| crystal | space group | functional | result |
|---|---|---|---|
| monoclinic Mg<sub>2</sub>Si<sub>5</sub>N<sub>8</sub> | Cc | Boltzmann equation in the hybrid HSE06 | share of the lattice thermal conductivity that is tunnelling between modes in HSE06 at 300 K 7.11 %; ratio of the best direction's lattice thermal conductivity to the worst's at 300 K by the Boltzmann equation in HSE06 1.75; lattice thermal conductivity in its worst direction at 300 K by the Boltzmann equation in HSE06 7.87 W/(m K); mean width of the phonons, as a share of their frequency, in HSE06 at 300 K 1.2 %; mean lattice thermal conductivity at 300 K by the Boltzmann equation in HSE06 10.67 W/(m K) |
| rhombohedral ordered Ga<sub>0.5</sub>Al<sub>0.5</sub>Sb | R3m | Boltzmann equation in the hybrid HSE06 | share of the lattice thermal conductivity that is tunnelling between modes in HSE06 at 300 K 0.12 %; ratio of the best direction's lattice thermal conductivity to the worst's at 300 K by the Boltzmann equation in HSE06 1.05; lattice thermal conductivity in its worst direction at 300 K by the Boltzmann equation in HSE06 41.85 W/(m K); mean width of the phonons, as a share of their frequency, in HSE06 at 300 K 0.4 %; mean lattice thermal conductivity at 300 K by the Boltzmann equation in HSE06 43.38 W/(m K) |
| orthorhombic nickel(II) selenate | Cmcm | Boltzmann equation in the hybrid HSE06 | share of the lattice thermal conductivity that is tunnelling between modes in HSE06 at 300 K 3.07 %; mean width of the phonons, as a share of their frequency, in HSE06 at 300 K 1.9 % |
| trigonal lutetium silver telluride (LuAgTe<sub>2</sub>) | P3m1 | Boltzmann equation in the hybrid HSE06 | share of the lattice thermal conductivity that is tunnelling between modes in HSE06 at 300 K 13.43 %; ratio of the best direction's lattice thermal conductivity to the worst's at 300 K by the Boltzmann equation in HSE06 1.45; lattice thermal conductivity in its worst direction at 300 K by the Boltzmann equation in HSE06 0.69 W/(m K); mean width of the phonons, as a share of their frequency, in HSE06 at 300 K 7.1 %; mean lattice thermal conductivity at 300 K by the Boltzmann equation in HSE06 0.90 W/(m K) |
| Sc3InN2 | P63/mmc | Boltzmann equation in the hybrid HSE06 | share of the lattice thermal conductivity that is tunnelling between modes in HSE06 at 300 K 0.72 %; mean width of the phonons, as a share of their frequency, in HSE06 at 300 K 0.8 % |
| trigonal magnesium orthogermanate | P-3m1 | Boltzmann equation in the hybrid HSE06 | share of the lattice thermal conductivity that is tunnelling between modes in HSE06 at 300 K 7.26 %; ratio of the best direction's lattice thermal conductivity to the worst's at 300 K by the Boltzmann equation in HSE06 2.08; lattice thermal conductivity in its worst direction at 300 K by the Boltzmann equation in HSE06 4.19 W/(m K); mean width of the phonons, as a share of their frequency, in HSE06 at 300 K 2.1 %; mean lattice thermal conductivity at 300 K by the Boltzmann equation in HSE06 5.71 W/(m K) |
| orthorhombic nickelous sulfate | Cmcm | Boltzmann equation in the hybrid HSE06 | share of the lattice thermal conductivity that is tunnelling between modes in HSE06 at 300 K 3.09 %; mean width of the phonons, as a share of their frequency, in HSE06 at 300 K 1.6 % |
| orthorhombic scandium(III) phosphate | Cmcm | Boltzmann equation in the hybrid HSE06 | share of the lattice thermal conductivity that is tunnelling between modes in HSE06 at 300 K 3.95 %; ratio of the best direction's lattice thermal conductivity to the worst's at 300 K by the Boltzmann equation in HSE06 1.70; lattice thermal conductivity in its worst direction at 300 K by the Boltzmann equation in HSE06 6.74 W/(m K); mean width of the phonons, as a share of their frequency, in HSE06 at 300 K 1.8 %; mean lattice thermal conductivity at 300 K by the Boltzmann equation in HSE06 9.08 W/(m K) |